compound, case, functional, remark, +5/+3 CTL referenced to the VBM of amorphous InGaZnO4 [eV]
O vacancy with 2 N replacing 2 neighboring O near the a-SiO2/a-InGaZnO4 interface (model 2), "in the amorphous InGaZnO4, 0.5 Å away from interface 2", r2SCAN, one site in one model; the glass itself may hold the carrier; involves a charge at which two N have bonded as N2 or its anion; the defect moves or rebonds away from this site; a nearby site is lower; a lower state of another sort isn't counted; includes a wider rearrangement of the stack; an unsure charge correction; the same calculation in HSE06 missed its lab check, 0.98